DFT results

formula & symmetry & method & calculated bandgap energy [eV] \\
\hline
ordered In0.125Ga0.875N & Cm & HSE06 & 2.7 \\
Ba3Ga(BO3)3 & R-3 & HSE06 & 5.9 \\